DFT results

Our DFT code (PBE) run on Rh3Au/Ir(111) (ε = −2%, T = 250 °C) finished: d-band center = -1.99 eV, lowest swap energy with the first subsurface layer = 0.15 eV, ΔE_ads(CO) = -1.72 eV, M-CO stretch of top-site CO = 488 cm⁻¹, C–O stretching frequency of atop CO = 2036 cm⁻¹
Our DFT code (PBE) run on Ni(111)-supported Ni3Ru at a temperature of 0 °C finished: d-band center = -1.60 eV, lowest swap energy with the first subsurface layer = 0.03 eV, ΔE_ads(CO) = -2.01 eV, C–O stretching frequency of atop CO = 2013 cm⁻¹
RPBE run on +2% strained Pt3Co/Ir(111) surface finished: d-band center = -2.43 eV, lowest swap energy with the first subsurface layer = 0.01 eV, OH adsorption energy relative to the scaling line = 0.04 eV
VASP (RPBE) run on Pd/Rh(111) slab with an applied strain of −1.3% finished: d-band center = -2.01 eV, lowest swap energy with the first subsurface layer = 0.41 eV, OH adsorption energy relative to the scaling line = 0.06 eV, oxygen reduction reaction (ORR) overpotential = 0.653 V
Our DFT code (PBE) run on Rh(111) finished: d-band center = -1.98 eV, lowest swap energy with the first subsurface layer = 0.00 eV, oxygen reduction reaction (ORR) overpotential = 1.32 V, HER overpotential = 0.32 V, dissolution potential U_diss = 0.76 V
Our DFT code (PBE) run on +2% strained Ir/Rh/Pt(111) finished: d-band center = -2.07 eV, lowest swap energy with the first subsurface layer = 0.02 eV, OH adsorption energy relative to the scaling line = 0.12 eV, oxygen reduction reaction (ORR) overpotential = 1.25 V
VASP (RPBE) run on Pd(111) at +1.5% strain, 180 °C finished: d-band center = -1.49 eV, lowest swap energy with the first subsurface layer = 0.00 eV, M-CO stretch of top-site CO = 445 cm⁻¹, temperature for thermal desorption = 512 K
Our DFT code (PBE) run on Pd/Cu/Ru(0001) surface strained by −0.2% and held at 190 °C finished: d-band center = -2.03 eV, lowest swap energy with the first subsurface layer = -0.09 eV, M-CO stretch of top-site CO = 405 cm⁻¹, CO surface coverage = 0.39 ML
Our DFT code (PBE) run on Ir-covered Rh(111) under a strain of +1.4% at 100 °C finished: d-band center = -2.22 eV, lowest swap energy with the first subsurface layer = -0.03 eV, ΔE_ads(CO) = -1.92 eV, M-CO stretch of top-site CO = 522 cm⁻¹, C–O stretching frequency of atop CO = 2045 cm⁻¹
VASP (RPBE) run on −1% strained Rh3Ni/Rh(111) surface finished: d-band center = -1.70 eV, lowest swap energy with the first subsurface layer = -0.13 eV, oxygen reduction reaction (ORR) overpotential = 1.25 V, HER overpotential = 0.22 V
Our DFT code (PBE) run on Rh3Au/Pt(111), 200 °C finished: d-band center = -1.66 eV, lowest swap energy with the first subsurface layer = -0.43 eV, C–O stretching frequency of atop CO = 2030 cm⁻¹, temperature for thermal desorption = 601 K, CO surface coverage = 0.74 ML
RPBE run on Pt(111)-supported Pt3Sn with an intermediate ruthenium layer (strain −2%, temperature 100 °C) finished: d-band center = -2.73 eV, lowest swap energy with the first subsurface layer = 0.78 eV, ΔE_ads(CO) = -0.675 eV
VASP (RPBE) run on Ir3Ru/Ir(111) at +2% strain, 200 °C finished: d-band center = -2.01 eV, lowest swap energy with the first subsurface layer = -0.29 eV, ΔE_ads(CO) = -1.67 eV, M-CO stretch of top-site CO = 504 cm⁻¹, C–O stretching frequency of atop CO = 2047 cm⁻¹
Our DFT code (PBE) run on Ir(111)-supported Pd layer finished: d-band center = -2.28 eV, lowest swap energy with the first subsurface layer = 0.58 eV, OH adsorption energy relative to the scaling line = 0.02 eV, oxygen reduction reaction (ORR) overpotential = 0.857 V
Our DFT code (PBE) run on Ru(0001) surface under −2% strain at 200 °C finished: d-band center = -1.54 eV, lowest swap energy with the first subsurface layer = 0.00 eV, ΔE_ads(CO) = -1.83 eV, CO surface coverage = 0.74 ML
VASP (RPBE) run on Rh3Pt/Rh(111) finished: d-band center = -1.76 eV, lowest swap energy with the first subsurface layer = 0.38 eV, OH adsorption energy relative to the scaling line = 0.05 eV, oxygen reduction reaction (ORR) overpotential = 1.09 V
VASP (RPBE) run on Au3Pd/Ir(111) at +0.8% strain, 90 °C finished: d-band center = -3.32 eV, lowest swap energy with the first subsurface layer = 0.83 eV, M-CO stretch of top-site CO = 406 cm⁻¹, CO surface coverage = 0.010 ML
VASP (RPBE) run on Pd(111)-supported Pd3Au with an intermediate gold layer (strain −2%, temperature 0 °C) finished: d-band center = -1.47 eV, lowest swap energy with the first subsurface layer = -0.23 eV, ΔE_ads(CO) = -1.44 eV, CO surface coverage = 0.50 ML
VASP (RPBE) run on Pt/Re/Ru(0001) at −1.5% strain, 200 °C finished: d-band center = -2.80 eV, lowest swap energy with the first subsurface layer = 0.93 eV, C–O stretching frequency of atop CO = 2069 cm⁻¹, temperature for thermal desorption = 262 K
VASP (RPBE) run on Pd-covered Pt(111) under a strain of +1.5% at 400 °C finished: d-band center = -1.59 eV, lowest swap energy with the first subsurface layer = -0.04 eV, ΔE_ads(CO) = -1.54 eV, M-CO stretch of top-site CO = 451 cm⁻¹
Our DFT code (PBE) run on Au3Pd/Re/Ir(111) at +0.8% strain, 90 °C finished: d-band center = -3.98 eV, lowest swap energy with the first subsurface layer = 0.85 eV, M-CO stretch of top-site CO = 399 cm⁻¹, CO surface coverage = 0.25 ML
Our DFT code (PBE) run on Ir(111)-supported Pt3In with an intermediate rhenium layer (strain +2%, temperature 50 °C) finished: d-band center = -2.91 eV, lowest swap energy with the first subsurface layer = 1.38 eV, ΔE_ads(CO) = -1.05 eV, M-CO stretch of top-site CO = 442 cm⁻¹, C–O stretching frequency of atop CO = 2042 cm⁻¹
VASP (RPBE) run on Rh-covered Ru(0001) under a strain of +1.5% at 180 °C finished: d-band center = -1.83 eV, lowest swap energy with the first subsurface layer = 0.40 eV, ΔE_ads(CO) = -1.39 eV, CO surface coverage = 0.32 ML
Our DFT code (PBE) run on Pt(111)-supported Pd3Sn with an intermediate ruthenium layer (strain −2%, temperature 150 °C) finished: d-band center = -2.56 eV, lowest swap energy with the first subsurface layer = 0.67 eV, ΔE_ads(CO) = -1.14 eV, M-CO stretch of top-site CO = 408 cm⁻¹
Our DFT code (PBE) run on Pt-covered Ru(0001) under a strain of −2% at 150 °C finished: d-band center = -2.86 eV, lowest swap energy with the first subsurface layer = 0.44 eV, M-CO stretch of top-site CO = 502 cm⁻¹, temperature for thermal desorption = 373 K, CO surface coverage = 0.25 ML
Our DFT code (PBE) run on Pd/Ru(0001) finished: d-band center = -2.34 eV, lowest swap energy with the first subsurface layer = 1.00 eV, OH adsorption energy relative to the scaling line = -0.08 eV, oxygen reduction reaction (ORR) overpotential = 0.927 V, HER overpotential = 0.17 V
VASP (RPBE) run on Pd3Au overlayer on Ag-covered Pd(111) held at 50 °C finished: d-band center = -1.37 eV, lowest swap energy with the first subsurface layer = 0.06 eV, ΔE_ads(CO) = -1.50 eV, CO surface coverage = 0.31 ML
Our DFT code (PBE) run on Ir(111) covered with a layer of Rh3Ir finished: d-band center = -2.06 eV, lowest swap energy with the first subsurface layer = -0.03 eV, oxygen reduction reaction (ORR) overpotential = 1.41 V, HER overpotential = 0.47 V
RPBE run on Pd/Pt/Au(111), 200 °C finished: d-band center = -1.58 eV, lowest swap energy with the first subsurface layer = -0.06 eV
Our DFT code (PBE) run on Pt(111) surface under −1% strain finished: d-band center = -2.29 eV, lowest swap energy with the first subsurface layer = 0.00 eV, OH adsorption energy relative to the scaling line = 0.33 eV, oxygen reduction reaction (ORR) overpotential = 0.696 V, HER overpotential = 0.31 V
VASP (RPBE) run on Ir(111)-supported Pt3Ga with an intermediate osmium layer (strain −2%, temperature 150 °C) finished: d-band center = -2.70 eV, lowest swap energy with the first subsurface layer = 0.69 eV, ΔE_ads(CO) = -0.943 eV, M-CO stretch of top-site CO = 471 cm⁻¹
Our DFT code (PBE) run on Ag3Pd/Ag(111) (ε = −1%, T = 200 °C) finished: d-band center = -3.89 eV, lowest swap energy with the first subsurface layer = -0.29 eV, M-CO stretch of top-site CO = 419 cm⁻¹, CO surface coverage = 0.19 ML